Calculated properties

Formula & Symmetry & Theory & Remark & ΔEf [eV atom⁻¹] \\
\hline
Zr2FePt3 & R-3m & PBE & doubtful: it includes the strain energy of another functional's geometry & -0.7 \\
Fe7Mn & Cmmm & r2SCAN & doubtful: it includes the strain energy of another functional's geometry & 0.1 \\